1. (110)-oriented Ti<sub>2</sub>Nb<sub>2</sub>CN<sub>3</sub> surface in P4/mmm, 6.5 Å thin film: r²SCAN mean NN distance 2.091 Å, film thickness t from the outermost nuclear positions 4.576 Å, min. internuclear distance 1.982 Å
2. rubidium oxide RbO<sub>2</sub>, (100) thin film, thickness ~10 Å, Cs replacing the outermost Rb atoms: GGA-PBEsol mean NN distance 1.804 Å, vertical distance between the top and bottom atoms 8.278 Å, nearest-neighbour distance from a substitution site to the rest of the slab 2.749 Å